- monoclinic BaTiS3 (Cc, monoclinic), (100)-oriented surface: r²SCAN surface energy 0.42 J/m2
- CuBO3 (R-3c): r²SCAN bulk modulus 183 GPa